DFT results

compound, case, method, remark, kinematic threshold energy Eth of incident Xe ions for any lasting lattice damage [eV], minimum electron kinetic energy to reach the recoil threshold for any residual lattice damage [keV]
Si2N2O (disilicon dinitride oxide), "Si primary knock-on atom (PKA), sinoite structure, axes c < b < a, bonded to 3 N and 1 O, 200-atom cell at 0 K, recoil about 3° off [010] and 31° from pointing at a bonded neighbour, passing 0.9 Å from the N atom 1.5 Å ahead", r2SCAN molecular dynamics, this method missed its lab check in oxides; from the kinematics of one head-on collision with a free atom, 84.6, 439
InGaZnO4, "recoiling O atom, layered, Ga/Zn-ordered structure, axes b < a < c, bonded to 1 Ga and 3 In, 182-atom cell at 0 K, kicked about 3° off [100], 62° from pointing at a bonded neighbour, on a line that passes 0.9 Å from the In atom 3.9 Å ahead", r2SCAN molecular dynamics, "this method missed its lab check in oxides; may be off, as a trajectory didn't conserve energy well; may depend on the k-points and the cell's size; from the kinematics of one head-on collision with a free atom", 35.4, 91.7
Sb2Te3 (diantimony tritelluride), "Te primary knock-on atom (PKA), tetradymite, CN = 6 (Sb), 140-atom cell, T = 0 K, r2SCAN+rVV10 cell parameters, knock-on direction ≈3° off [10-10] and 36° off the line to a bonded neighbour, straight path missing the Sb atom 2.6 Å ahead by 1.9 Å", r2SCAN molecular dynamics, not checked against measurements; from the kinematics of one head-on collision with a free atom, 10.4, 427